## ordered Hf0.4Zr0.6Se1.4Te0.6 in Cm, #8, two-dimensional crystal, number of layers: 1
v2-sregTM results
remark: doubtful: the gap is so narrow that the bands may be crossed or inverted
calculated min. direct gap: 0.132 eV

## InNi2Y in R-3m, #166
PBEsol results
remark: without LO-TO splitting
highest-frequency Γ mode without LO–TO splitting: 216 1/cm

## Li2TlICl2 in I-42m
mBEEF results
volume: 27.6 Å³ per atom

## Sb4Te3 in C2/m, #12
HSE06 results
calculated gap between the highest occupied and lowest unoccupied levels: 0.020 eV